DFT results

When interstitial H in MoC (P-6m2) (most stable site, H next to 3 Mo and 6 C) is calculated with r²SCAN, the ħω_min of the three H normal modes (frozen host) is 52 meV, the ħω_2 of H in the frozen host (ω_1 ≤ ω_2 ≤ ω_3) is 244 meV and the highest vibrational mode energy ħω of H (host atoms fixed) is 244 meV.
We ran ωB97M-V/SMD//B3LYP-D4 on the first transition state in the aqueous cleavage of the Ge-Cl bond of Ge(OH)3-Cl by H2O2 (keeping its O-O bond) (3 further explicit waters, etchant at 1 mol/L, associative path; at this point: Ge-O forms and H transfer) and found that its Ge-Cl Wiberg bond order (bond to the leaving group) is 0.69, its IAO net charge q(Ge) of the central atom is 1.59 e, its charge of the departing Cl atom in the intrinsic atomic orbital basis is -0.46 e and its Ge-O Wiberg bond order (forming bond) is 0.40.
We ran ωB97X-D3(BJ) on the product complex (PC) for the ligand exchange WOF₄(g) + Zn(C₂H₅)₂(g) → WO(C₂H₅)F₃(g) + Zn(C₂H₅)F(g) (singlet) and found that its length of the W–F bond that is cleaved in the reaction is 2.20 Å, its Mayer bond order (MBO) of the W–F bond cleaved during the reaction is 0.25, its length of the Zn–C bond that is cleaved in the reaction is 4.62 Å, its Mayer bond order (MBO) of the Zn–C bond cleaved during the reaction is 0.00, its W–C distance (bond formed in the reaction) is 2.11 Å and its W-C Mayer bond order (bond formed by the reaction) is 1.06.
When the intermediate in the aqueous oxidation of the Si-Si bond of SiH2(OH)-SiH2OH (a cluster model of silicon) by HO2⁻ (3 further explicit waters, etchant at 1 mol/L, multistep oxidation; at this point: adduct) is calculated with ωB97M-V/SMD//B3LYP-D4, the Wiberg bond index (WBI) for the Si-Si bond to the departing group is 0.91, the IAO net charge q(Si) of the central atom is 0.84 e and the charge of the departing Si atom in the intrinsic atomic orbital basis is 0.75 e.
When CCHCHCHC* dissociation into CHCHCHC* and C* on Ru(101̄1) is calculated with harmonic transition-state theory on rev-vdW-DF2 (remark: this method missed its lab check on barriers), the 200 °C forward rate constant, log10(k/s⁻¹) is -0.8, the 300 °C forward rate constant, log10(k/s⁻¹) is 1.7, the 400 °C forward rate constant, log10(k/s⁻¹) is 3.4 and the lg(k_rev/s⁻¹) at 300 °C, site-normalised, unit coverages is -3.5.
When the reaction MoH2Cp2* + H* → MoHCp2* + H2* on Mo(110) precovered with 4.6 H per nm² (1.75 nm² cell) is calculated with rev-vdW-DF2 (remark: this method missed its lab check on clean surfaces' barriers; only an estimate, as no saddle converged; the clean surface's value is doubtful; the clean surface's cell may differ in width), the TS energy shift, covered minus clean surface, gas-referenced is -0.86 eV.
We ran r2SCAN-D4//ωB97X-D3(BJ) on the gas-phase DEA reaction Hf(GeH₃)Cl₃ + e⁻ → Hf(GeH₃)Cl₂⁻ + Cl (remark: not checked against measurements; a ground state's spin is unsure) and found that its reaction threshold energy from thermochemistry at 0 K is 4.02 eV.
We ran r2SCAN+rVV10 on a neutral Zn atom on Ga's site in H-covered 2×2 GaP(001) surface (one H on each dimer, 1.18 nm² cell) and found that its average Zn–host bond length for Zn in the second atomic layer is 2.40 Å, its mean length of the Zn atom's bonds to the host (in the fourth atomic layer) is 2.39 Å, its average bond length between a Zn atom in the sixth atomic layer and its host neighbors is 2.34 Å, its mean length of the Zn atom's bonds to the host (in the eighth atomic layer) is 2.35 Å and its mean length of the Zn atom's bonds to the host (in the tenth atomic layer) is 2.34 Å.
When 3-atom tungsten cluster on the (111) surface of rhodium (lowest form found, unreacted with the surface) is calculated with RPBE (remark: the same calculation in r2SCAN+rVV10 missed its lab check), the cluster binding energy per atom vs. separated adatoms on the surface (positive = bound) is 0.22 eV, the dissociation energy for loss of one atom as an isolated adatom is 0.92 eV, the excess energy per atom relative to the bulk metal is 1.53 eV and the per-atom atomization energy of the supported cluster, to free atoms and the bare surface is 6.13 eV.
When the gas-phase ion-pair formation e⁻ + TiMe2 → TiMe⁺ + CH3⁻ + e⁻ is calculated with r2SCAN-D4//ωB97X-D3(BJ) (remark: not checked against measurements), the reaction threshold energy from thermochemistry at 0 K is 9.26 eV.
When gaseous Zn(CF3)2 (name: bis(trifluoromethyl)zinc) is calculated with ωB97M-V without VV10//ωB97X-D3(BJ) (remark: not checked against measurements), the orientationally averaged static electronic polarizability is 8.11 Å³.
When the Sb_N defect in beta-Si₃N₄ (P6₃/m) (charge -3, spin 1/2, on the N site with 3 Si at a mean 1.74 Å, about C1 symmetry, nucleus: Si with 2 N at 1.78 to 1.79 Å, 1 Sb at 2.39 Å and 1 Si at 2.40 Å, 2.39 Å from the atom with the most spin) is calculated with HSE06 (remark: this charge is never the stable one), the Voronoi spin population of the atom is 0.054 electrons, the s-orbital spin population in the atom's PAW sphere is 0.012 electrons, the p-orbital spin population in the atom's PAW sphere is 0.017 electrons and the N_d↑ − N_d↓ in the atom's PAW sphere is 0.002 electrons.
We ran binary-encounter-Bethe (BEB) theory on Hartree-Fock orbitals with an ωB97M-V threshold on gaseous iPr-fmd (name: the neutral radical of the N,N'-diisopropylformamidinato ligand) (remark: not checked against measurements) and found that its Maxwellian electron-impact ionization rate coefficient at T_e = 2 eV is 2.9e-16 m³/s, its Maxwellian electron-impact ionization rate coefficient at T_e = 3 eV is 2.7e-15 m³/s, its Maxwellian electron-impact ionization rate coefficient at T_e = 5 eV is 2.1e-14 m³/s and its Maxwellian electron-impact ionization rate coefficient at T_e = 10 eV is 1.3e-13 m³/s.
When the gas-phase reaction Si(CH3)3(OCH3) + cyclo[OSiH2OSiH2] → Si(CH3)3(OSiH2OSiH2OCH3) (second reactant: a molecular model of a siloxane ring of two Si; surface modeled: silica) is calculated with ωB97X-D3(BJ), the molar activation entropy from infinitely separated reactants along the singlet reaction path at 1 bar and 298 K is -198.8 J/(mol K) and the ΔZPE‡ (singlet, relative to separated reactants) is 10.8 kJ mol⁻¹.
When AlF₂* → AlF* + F* on the Al-terminated Al₃Ta(110) surface is calculated with rev-vdW-DF2 (remark: this method missed its lab check; the top lies below the separated reactants or products), the energy barrier for the surface reaction from the adsorbed initial state is 0.67 eV.
We ran r2SCAN molecular dynamics on one impact of a neutral 25 eV F atom on clean W(110) surface (incident along the normal, on a line that passes 0.87 Å from W at the top and 0.84 Å from W 2.1 Å below the top, slab at 0 K, at the moment of the greatest force on the projectile) (remark: one trajectory, not a mean) and found that its instantaneous force on the projectile is 83.6 eV/Å, its instantaneous distance of the projectile from the nearest tungsten atom is 1.30 Å, its projectile depth below the topmost host atom (negative if above) is -0.88 Å and its projectile kinetic energy is 11.58 eV.